B2GP-PLYP-D3(BJ)//ωB97X-D3(BJ) gives the gas-phase ion-pair formation e⁻ + InMe2(CH2SiMe3) → InMe(CH2SiMe3)⁺ + CH3⁻ + e⁻ (remark: not checked against measurements) a thermochemical threshold energy at 0 K of 8.25 eV.
B2GP-PLYP-D3(BJ)//ωB97X-D3(BJ) gives the gas-phase dissociative electron attachment e⁻ + WOCl4(NHMe2) → WOCl3(NHMe2)⁻ + Cl (remark: not checked against measurements; a ground state's spin is unsure) a thermochemical threshold energy at 0 K of 1.04 eV.
B2GP-PLYP-D3(BJ)//ωB97X-D3(BJ) predicts that the gas-phase dissociative electron attachment e⁻ + MgH(NH2) → MgH + NH2⁻ (remark: not checked against measurements) has a thermochemical threshold energy at 0 K of 2.94 eV.
B2GP-PLYP-D3(BJ)//ωB97X-D3(BJ) predicts that the gas-phase dissociative electron attachment e⁻ + AgCl(CNMe) → AgCl + CNMe⁻ (as loosely held pieces) (CNMe: methyl isocyanide) (remark: not checked against measurements) has a thermochemical threshold energy at 0 K of 1.92 eV.
PBE0-D3(BJ)//ωB97X-D3(BJ) gives the gas-phase dissociative ionization e⁻ + CF3COMe → CF3C(O)CH2⁺ (rearranged) + H + 2 e⁻ (parent molecule: 1,1,1-trifluoroacetone) a thermochemical threshold energy at 0 K of 13.60 eV.
B2GP-PLYP-D3(BJ)//ωB97X-D3(BJ) gives dissociative ionization of gas-phase TeHI by electron impact to give TeI⁺ + H + 2e⁻ (remark: not checked against measurements) a thermochemical threshold energy at 0 K of 10.76 eV.
r2SCAN-D4//ωB97X-D3(BJ) predicts that the gas-phase ion-pair formation e⁻ + Zr(SiCl3)Cl3 → ZrCl3⁺ + SiCl3⁻ + e⁻ (remark: not checked against measurements) has a thermochemical threshold energy at 0 K of 7.39 eV.
B2GP-PLYP-D3(BJ)//ωB97X-D3(BJ) predicts that the gas-phase dissociative ionization e⁻ + SiMe(NMe2)2 → SiMe(NMe2) + NMe2⁺ + 2 e⁻ (remark: not checked against measurements; a ground state's spin is unsure; the ion is taken intact, though it has a lower isomer) has a thermochemical threshold energy at 0 K of 11.07 eV.
PBE0-D3(BJ)//ωB97X-D3(BJ) gives the gas-phase dissociative ionization e⁻ + SiH2(NHtBu) → SiH2⁺ + NHtBu + 2 e⁻ (remark: not checked against measurements) a thermochemical threshold energy at 0 K of 12.27 eV.
r2SCAN-D4//ωB97X-D3(BJ) gives the gas-phase ion-pair formation e⁻ + Rh(cod) → Rh⁻ + cod⁺ + e⁻ (cod: 1,5-cyclooctadiene) (remark: not checked against measurements; an atom's spin-orbit lowering may be too small) a thermochemical threshold energy at 0 K of 10.38 eV.
r2SCAN-D4//ωB97X-D3(BJ) predicts that the BBr⁻ + Cl dissociation channel of electron attachment to an isolated BClBr molecule (remark: not checked against measurements) has a thermochemical threshold energy at 0 K of 3.53 eV.
PBE0-D3(BJ)//ωB97X-D3(BJ) gives the gas-phase dissociative ionization e⁻ + (CF3)2CO → CF3CO⁺ + CF3 + 2 e⁻ (parent molecule: hexafluoroacetone) a thermochemical threshold energy at 0 K of 12.05 eV.
PBE0-D3(BJ)//ωB97X-D3(BJ) predicts that the electron-induced heterolytic cleavage NHCl → NCl⁺ + H⁻ in the gas phase (remark: not checked against measurements) has a thermochemical threshold energy at 0 K of 13.64 eV.
CCSD(T)//ωB97X-D3(BJ) gives the gas-phase ion-pair formation e⁻ + AlMe(iPr) → AlMe⁺ + iPr⁻ + e⁻ (remark: not checked against measurements) a thermochemical threshold energy at 0 K of 9.48 eV.
r2SCAN-D4//ωB97X-D3(BJ) predicts that the gas-phase dissociative electron attachment e⁻ + Si(iBu)F3 → SiF3 + iBu⁻ (remark: not checked against measurements) has a thermochemical threshold energy at 0 K of 3.98 eV.
ωB97M-V//ωB97X-D3(BJ) predicts that the gas-phase dissociative electron attachment e⁻ + SiMe2F(NHSiMe3) → SiMe2(NHSiMe3) + F⁻ (remark: not checked against measurements) has a thermochemical threshold energy at 0 K of 3.67 eV.
CCSD(T)//ωB97X-D3(BJ) gives dissociative ionization of gas-phase TiF(OH) by electron impact to give Ti(OH)⁺ + F + 2e⁻ (remark: not checked against measurements) a thermochemical threshold energy at 0 K of 13.26 eV.
CCSD(T)//ωB97X-D3(BJ) gives gas-phase HfH<sub>3</sub>⁺ production via e⁻ + HfH<sub>3</sub>(SH) → HfH<sub>3</sub>⁺ + SH + 2e⁻ (remark: not checked against measurements) a thermochemical threshold energy at 0 K of 11.65 eV.
B2GP-PLYP-D3(BJ)//ωB97X-D3(BJ) predicts that gas-phase Si(NH<sub>2</sub>)<sub>2</sub>⁺ production via e⁻ + Si(NH<sub>2</sub>)<sub>3</sub> → Si(NH<sub>2</sub>)<sub>2</sub>⁺ + NH<sub>2</sub> + 2e⁻ (remark: not checked against measurements) has a thermochemical threshold energy at 0 K of 10.54 eV.
ωB97M-V//ωB97X-D3(BJ) predicts that the gas-phase dissociative ionization e⁻ + TeMe(SH) → Te(SH)⁺ + CH3 + 2 e⁻ (remark: not checked against measurements; a ground state's spin is unsure) has a thermochemical threshold energy at 0 K of 10.72 eV.
CCSD(T)//ωB97X-D3(BJ) gives the gas-phase dissociative electron attachment e⁻ + AlCpH2 → AlH2⁻ + Cp (remark: not checked against measurements) a thermochemical threshold energy at 0 K of 2.30 eV.
CCSD(T)//ωB97X-D3(BJ) predicts that I⁺ fragment ion production via e⁻ + PI<sub>2</sub> → PI + I⁺ + 2e⁻ in the gas phase (remark: not checked against measurements) has a thermochemical threshold energy at 0 K of 12.17 eV.
PBE0-D3(BJ)//ωB97X-D3(BJ) predicts that ion-pair production in the gas phase (e + Ti(NCO)<sub>4</sub> → Ti(NCO)<sub>3</sub>⁺ + NCO⁻ + e) (remark: not checked against measurements) has a thermochemical threshold energy at 0 K of 8.93 eV.
PBE0-D3(BJ)//ωB97X-D3(BJ) gives the gas-phase dissociative electron attachment e⁻ + [CuI]2 → CuI⁻ + CuI (remark: not checked against measurements) a thermochemical threshold energy at 0 K of 0.96 eV.